First-principles data

BeZnGe2As2P2 (C2) by DFT-PBEsol → bulk modulus 80 GPa
ordered Cs0.25Rb0.75Cl (Im-3m) by vdW-DF-cx → bulk modulus 24 GPa